At the HSE level, a silicon dangling bond backed by one atom each of germanium, oxygen and silicon with added fluorine close to where HfO2/SiO2 meets Si0.75Ge0.25(001) strained to silicon (0.6 Å inside Si0.75Ge0.25 from interface 1, the top Si0.75Ge0.25 (001) surface capped by SiO2) (remark: one site in one model; shallow levels aren't counted; a lower structure may be missing) shows a thermodynamically stable charge state for all Fermi levels in the Si0.75Ge0.25 gap of 0.00 e.
According to RPBE//rev-vdW-DF2, the splitting of surface-bound CH3CH2CH3 into surface-bound CH3CH2CH2 and one hydrogen adatom on the silicon/titanium-terminated (131) face of C54 TiSi2 (a-axis shortest, c-axis longest) (remark: not checked against measurements) has an energy change of the surface reaction, each species adsorbed on its own of 0.54 eV.
According to r²SCAN, Lu/Nb co-doped tetragonal ZrO2 (P42/nmc) with 6.25% Lu and 6.25% Nb on the cation sites (zero pressure, one Zr28Lu2Nb2O64 SQS) (remark: the same calculation in r2SCAN+rVV10 missed its lab check) has a ΔE relative to the polar Pca2_1 phase of 19.9 meV per formula unit.
According to r2SCAN+rVV10, Al on the Hf sublattice at the 180° domain boundary on (010) in polar orthorhombic HfO2 (Pca2_1, No. 29) (with the tetragonal pattern reversed and the polar layers in register, which is locally Pbca, at -2% biaxial strain across the polar axis, charge -1, defect at (0, 0, 0) of the non-polar parent's cell, one defect per 52 Å² of wall, wall moving with oxygen crossing the cation plane) (remark: not checked against measurements) has a domain-wall propagation barrier in the absence of the defect, at equal wall area of 0.739 eV.
According to transition-state theory on ωB97M-V//PBE0-D3(BJ), the gas-phase reaction Zr(NMe2)4 + HF → ZrF(NMe2)3 + HNMe2 (remark: not checked against measurements; the reactants first form a complex; the barrier from the reactants' complex may be much higher) has a log10 of the pseudo-first-order rate coefficient (s⁻¹) at 300 °C under 100 Pa of the co-reactant of 6.7 and a log10 of the pseudo-first-order rate coefficient (s⁻¹) at 400 °C under 100 Pa of the co-reactant of 6.1.
According to PBEsol ΔSCF on r2SCAN geometries, interstitial O next to interstitial O in bixbyite In2O3 [Ia-3] (charge -2, atom: In with 7 O at 2.14 to 2.27 Å, 2.1 Å from the defect) (remark: such values missed their lab check, which had only other elements) has an In 3d binding energy shift with respect to the corresponding site in the pristine bulk of -0.45 eV and a ΔE_B(In 3d) relative to the perfect-crystal In site average of -0.44 eV.
At the PBEsol at r2SCAN's lattice level, the hydrogen-germanium pair (H_i–Ge_Ga) in β-gallium(III) oxide [C2/m] (net charge 0, gallium site of coordination number 4, defect symmetry C1) shows a H-Ge bond distance at the defect site of 1.588 Å.
According to PBE0-D3(BJ)//ωB97X-D3(BJ), the gas-phase dissociative ionization e⁻ + hmds → (CH3)2SiNSi(CH3)3⁺ + CH3 + 2 e⁻ (parent molecule: bis(trimethylsilyl)aminyl radical) (remark: not checked against measurements) has an E_th (thermochemical, 0 K) of 9.26 eV.
According to r2SCAN on HSE06 geometries, a vacant nitrogen site in c-boron nitride (charge state +2, total spin 1/2, approximate point group Td (-43m)) has a total spin-up minus spin-down population of the B atoms of 0.81 electrons and a total spin-up minus spin-down population of the N atoms of 0.19 electrons.
At the B3LYP-D4/C-PCM with no outer waters level, [VOCl2(OH)(H2O)]- in aqueous media (distorted trigonal bipyramidal, doublet) shows a minimum bond length r_min(V–Cl) of 2.354 Å, a longest V–Cl bond distance of 2.371 Å, a V–O bond length for the oxo ligand of 1.601 Å, a V–O_OH distance of 1.877 Å and a length of the V–O(aqua) bond of 2.131 Å.
At the rev-vdW-DF2 level, Hf2 P1 [Pnnm] (remark: not checked against measurements) shows a formation enthalpy (from solid Hf and black phosphorus) of -1.02 eV atom⁻¹.
According to CCSD(T)//PBE0-D3(BJ), the gas-phase reaction SeH(NH2) → Se + NH3 (remark: not checked against measurements) has an enthalpy change of the reaction at 298 K of 96.3 kJ mol⁻¹.
According to r²SCAN, the bound H–vacancy pair, with the vacancy on the W site, in tungsten carbide (WC) [P-6m2] (H in 1-fold C coordination) has a QTAIM atomic charge q(H) of 0.05 e and a QTAIM atomic basin volume of H of 3.3 Å^3.
According to PBEsol ΔSCF on HSE06 geometries, a Zn atom (bonded to 4 O at 1.93 to 2.13 Å; 4.1 Å from the defect's centre; 3.2 Å into the amorphous InGaZnO4 from the interface) at a Ga vacancy with added H (charge 0; 2.8 Å into the amorphous InGaZnO4 from the interface) in a stack of non-crystalline SiO2 layer over a non-crystalline InGaZnO4 underlayer (remark: atoms' shifts narrowly missed their lab check; one small model of the interface; includes a wider rearrangement of the stack) has an E_B − ⟨E_B⟩ for Zn 2p (average taken inside the amorphous InGaZnO4 without the defect) of 0.34 eV, an initial-state component of the Zn 2p binding-energy shift, referenced to the average peak position inside the pristine a-InGaZnO4 of 0.27 eV and a final-state term in ΔE_B(Zn 2p), taking the interior mean of the defect-free amorphous InGaZnO4 as zero of 0.07 eV.
According to TASK, a near-interface hydrogen interstitial in Al2O3/4H-SiC(0001) (4.9 Å into the amorphous Al2O3 from interface 1, the Si face, (0001), of 4H-SiC against Al2O3, bonded to 1 O at charge +1, bonded to 2 Al at charge -1) (remark: one site in one model; its depth differs with its charge; the same calculation in HSE06 missed its lab check) has a position of the +1/-1 charge transition level relative to the valence-band maximum of 4H-SiC of 1.81 eV.
At the r²SCAN level, near-interface Zn_Al in an a-Al2O3/a-InGaZn4O7 stack (0.9 Å from interface 1 in a-Al2O3, coordinated by 4 O) (remark: one site in one model; the glass itself may hold the carrier; the same calculation in HSE06 missed its lab check) shows a 0/-1 trap level above the valence band edge of amorphous InGaZn4O7 of 0.05 eV.
According to ωB97M-V//ωB97X-D3(BJ), the gas-phase ion-pair formation e⁻ + LaMe3 → LaMe2⁺ + CH3⁻ + e⁻ (remark: not checked against measurements) has an E_th (thermochemical, 0 K) of 7.87 eV.
According to r²SCAN, Si-terminated fluorite NiSi2(111) under a thin melt-quenched Ta layer (layer of 26 atoms per nm², mean of 2 samples, cut with its top layer 0.78 Å above the next (Ni) layer, 151 Å² surface cell) (remark: a learned potential made the layer) has an average interfacial Ni-Ta bond length (added atoms to substrate) of 2.88 Å and an average interfacial Si-Ta bond length (added atoms to substrate) of 2.70 Å.
According to PBE0-D3(BJ)//ωB97X-D3(BJ), the vapor-phase conversion of MoO2Br2 and Al(CH3)2Cl into MoO2BrCl and Al(CH3)2Br by exchange of ligands (remark: not checked against measurements) has a ΔH of reaction at 298 K of 5.2 kJ mol⁻¹.
At the CCSD(T)//ωB97X-D3(BJ) level, the gas-phase dissociation 2-C4F6 → CF3CCCF2 + F (parent molecule: hexafluoro-2-butyne) (remark: not checked against measurements) shows a bond dissociation energy at 0 K of 5.00 eV.
According to r2SCAN+rVV10, the reaction Cl* + H* → HCl(g) (recombinative desorption) at neighbouring atoms of two dimers in one row (Si-Cl and Si-H) on H-terminated Si(001)-(2×1) apart from the reaction site, with one subsurface C atom directly below the reaction site (cell cross-section 2.36 nm² parallel to the surface) (remark: this method missed its lab check on barriers; the saddle may be that of another motion) has an E_a of 3.09 eV, a reverse activation energy from the adsorbed products of 0.07 eV and a max(E_j − E_i) over all states i and later states j of the reaction path, including the desorbed state of 3.27 eV.
According to r2SCAN+rVV10//rev-vdW-DF2, solid Mo(C5H5)(CF3)(CO)3 (CF3 has SMILES F[C-](F)F) (molecular crystal, space group P1, 1 formula unit per primitive cell) (remark: the same calculation in rev-vdW-DF2 missed its lab check on differences between like compounds; melting and decomposition are ignored) has a log10(p_vap/Pa) at 25 °C of -1.7, a log10(p_vap/Pa) at 75 °C of 0.7, a log10(p_vap/Pa) at 125 °C of 2.6 and a sublimation temperature at 1 Torr vapor pressure of 384 K.
According to DD-RSH-CAM, a ruthenium dopant on a tantalum site in ferroelectric lithium tantalate (remark: less sure for a partly filled d or f shell; a charge may not be stable) has a charge-state transition level (2+/+) referenced to the VBM of 1.85 eV, a charge-state transition level (2+/+) under the CBM of 4.77 eV, a charge-state transition level (+/0) referenced to the VBM of 1.94 eV and a charge-state transition level (+/0) under the CBM of 4.68 eV.
According to optB88-vdW//rev-vdW-DF2, orthorhombic zirconium(IV) nitride (remark: not checked against measurements) has a Δ_fG at T = 200 °C, harmonic, referenced to Zr(s) + N2(g) at p(N2) = 1 bar of -1.517 eV atom⁻¹, a Δ_fG at T = 300 °C, harmonic, referenced to Zr(s) + N2(g) at p(N2) = 1 bar of -1.464 eV atom⁻¹ and a Δ_fG at T = 400 °C, harmonic, referenced to Zr(s) + N2(g) at p(N2) = 1 bar of -1.411 eV atom⁻¹.
At the LAK level, Bi2 Nb3 S6 [P6_3/mcm] (r2SCAN-optimized geometry) shows a Fermi velocity averaged over the Fermi surface of 4.16 ×10⁵ m/s.
According to HSE06 on r2SCAN geometries, an O atom (bonded to 1 Ga and 2 Zn; 1.71 Å from the defect) at interstitial H (charge -1; as a hydroxyl; nearest metals Ga at 2.4 Å, Ga at 2.4 Å, Zn at 2.6 Å, Zn at 3.1 Å and Zn at 3.1 Å) in glassy InGaZnO4 (remark: such values missed their lab check; a learned potential made the glass; metals trap two of the electrons, and in HSE06 such forms are almost never as stable as charge +1; includes a lasting rearrangement of the glass) has a NQCC C_Q for ¹⁷O of 3.33 MHz.
At the RPBE//r2SCAN+rVV10 level, the etch step *ReO + *O → ReO2(g) (the Re is an adatom, and takes O from the terrace) on Re(0001) with 8.6×10¹⁴ cm⁻² O adsorbed on the terrace (simulation cell with a 1.05 nm² cross-section parallel to the surface) (remark: not checked against measurements; the open-shell product is less sure) shows a largest cumulative energy rise from any state to a later one on the reaction and desorption pathway of 3.71 eV.
According to r2SCAN+rVV10, the reaction O-AlMe2* → O-Al(CH2)* + CH4 (hydrogen transfer between ligands; following O-H* + AlMe3 → O-AlMe2* + CH4; the grafted Al is bonded to one O and one OH of the surface) on SiO2(101) surface (α-cristobalite) bearing 4.9 OH/nm² as single silanols (cell cross-section 1.63 nm² parallel to the surface) (remark: other bonds change too) has a ΔE_ZPE of the reaction, with the products at infinite separation of 0.01 eV.
At the HSE06 ΔSCF level, an O atom (bonded to 1 Ga at 1.85 Å, 1 Zn at 2.04 Å and 1 In at 2.05 Å; 2.5 Å from the defect's centre; 2.7 Å into the amorphous InGa3Zn2O8 from the interface) at an O vacancy (charge +2; 4.1 Å into the amorphous InGa3Zn2O8 from the interface) in a stack of non-crystalline HfO2 layer over a non-crystalline InGa3Zn2O8 underlayer (remark: atoms' shifts narrowly missed their lab check; one small model of the interface; includes a wider rearrangement of the stack; atoms move off their sites) shows a XPS binding-energy shift of O 1s from the same atom's defect-free value of 1.08 eV.
According to rev-vdW-DF2, the band of the C-H stretch of CH3 bonded to C (mixed with the C-H stretch of CH2 bonded to C and N; the 2nd highest in wavenumber of 3 such; one mode per cell) at the reacting site after the step Hf(NEtMe)4 → Hf(NEtMe)3* + NEtMe* on bare (0001)-oriented β-Si3N4 surface (cell covering 1.5 square nanometres) (remark: not checked against measurements; the product may have lower forms) has an integrated IR absorption intensity per cell, polarised along the surface normal of 7.3 km/mol.
At the r2SCAN+rVV10 level, a (001)-oriented ferroelectric PbTiO3 film (P4mm) sandwiched between short-circuited TiN(001) electrodes (17 cation planes thick, ending in PbO, rock-salt TiN strained to fit the film, abrupt single-domain model, planes counted from the interface that the polarization points away from) (remark: not checked against measurements; the electrode is strained by up to 8.1%) shows an out-of-plane component of the cation–anion relative polar displacement for cation layer 13 of 0.46 Å, an out-of-plane component of the cation–anion relative polar displacement for cation layer 14 of 0.33 Å, an out-of-plane component of the cation–anion relative polar displacement for cation layer 15 of 0.42 Å, an out-of-plane component of the cation–anion relative polar displacement for cation layer 16 of 0.31 Å and an out-of-plane component of the cation–anion relative polar displacement for cation layer 17 of 0.29 Å.
According to transition-state theory with Eckart tunneling on ωB97M-V//ωB97X-D3(BJ), the gas-phase addition reaction of MoO2F2 with BCl3 giving MoO(BCl2O)ClF2 (remark: not checked against measurements; a lower saddle may exist; may be far slower at low pressure) has a decadic logarithm of the fraction of reactive collisions in the infinite-pressure limit at 100 °C of -7.1, a decadic logarithm of the fraction of reactive collisions in the infinite-pressure limit at 200 °C of -6.7, a decadic logarithm of the fraction of reactive collisions in the infinite-pressure limit at 300 °C of -6.4 and a decadic logarithm of the fraction of reactive collisions in the infinite-pressure limit at 400 °C of -6.2.